r2SCAN run on Hf4C3O (Cmmm), (010) surface, ending in Hf2C2 over Hf2CO and, on the other side, ending in Hf2CO over Hf2C2 finished: mean surface energy γ = 1.81 J m-2, average tensile surface stress (τ11 + τ22)/2 = 3.2 N/m
r2SCAN run on (0001)-oriented GaTi3N2 surface (P6_3/mmc), terminated by Ga over Ti and, on the other side, terminated by Ti over N finished: mean surface energy γ = 2.48 J m-2, average tensile surface stress (τ11 + τ22)/2 = 1.3 N/m
r2SCAN run on (10-11)-oriented Ta3SiC2 surface (P6_3/mmc), terminated by Si (out of SiC) over Ta (out of 3 Ta), Ta, C (out of SiC), Ta, C, SiC and 3 Ta and, on the other side, terminated by Ta over C, Si (out of SiC), 2 Ta (out of 3 Ta), Ta, C (out of SiC) and C finished: mean surface energy γ = 2.02 J m-2, average tensile surface stress (τ11 + τ22)/2 = 4.3 N/m
r2SCAN run on (100)-oriented SrLaRh4 surface (F-43m), terminated by Sr over 2 Rh and, on the other side, terminated by 2 Rh over La finished: mean surface energy γ = 1.53 J m-2, average tensile surface stress (τ11 + τ22)/2 = 2.4 N/m
r2SCAN+rVV10 run on (001)-oriented C24H24Cl6Cu2N4O8 surface (P-1), terminated by H (out of CuO2H3) over C, N, H (out of CH), C (out of CCl), N, CH, C, C, C (out of CCl) and H and, on the other side, terminated by Cl (out of CCl) over Cl, C, 2 H, Cl (out of CCl), H, C (out of CH), OH, C, CuO2H2 (out of CuO2H3) and O finished: mean surface energy γ = 0.26 J m-2, average tensile surface stress (τ11 + τ22)/2 = -0.1 N/m
r2SCAN run on (001)-oriented BeZnSi2P4 surface (I-4), terminated by half a plane of P over ZnSi and, on the other side, terminated by half a plane of P over BeSi finished: mean surface energy γ = 1.38 J m-2, filled surface-state level above Ev = 0.35 eV, E_CBM − ESS (lowest unoccupied surface state) = 0.72 eV, average tensile surface stress (τ11 + τ22)/2 = 1.4 N/m
r2SCAN run on (110)-oriented YGe2 surface (Cmmm), terminated by Ge over Ge and Ge and, on the other side, terminated by Ge over Y finished: mean surface energy γ = 1.05 J m-2, average tensile surface stress (τ11 + τ22)/2 = 0.4 N/m
r2SCAN run on (001)-oriented CuMg7O8 surface (P4/mmm), terminated by CuMgO2 over Mg2O2 and, on the other side, terminated by Mg2O2 over Mg2O2 and Mg2O2 finished: mean surface energy γ = 1.00 J m-2, average tensile surface stress (τ11 + τ22)/2 = 4.8 N/m
r2SCAN run on (100)-oriented NaAu2 surface (Fd-3m), terminated by Na over 2 Au and, on the other side, terminated by 2 Au over Na finished: mean surface energy γ = 0.78 J m-2, average tensile surface stress (τ11 + τ22)/2 = 0.7 N/m
r2SCAN+U run on (101)-oriented high-temperature tetragonal La2NiO4 surface, terminated by NiO over O and, on the other side, terminated by O over La finished: mean surface energy γ = 0.96 J m-2, average tensile surface stress (τ11 + τ22)/2 = 0.4 N/m
r2SCAN run on (110)-oriented CaRu2Al10 surface (Cmcm), terminated by half a plane of Al over 2 Al finished: mean surface energy γ = 1.58 J m-2, average tensile surface stress (τ11 + τ22)/2 = 1.4 N/m
r2SCAN run on (110)-oriented Ti6ZnBi surface (Pm-3), terminated by 2 Ti over 2 Ti and 2 Ti and, on the other side, terminated by ZnBi over 2 Ti finished: mean surface energy γ = 1.66 J m-2, average tensile surface stress (τ11 + τ22)/2 = 1.6 N/m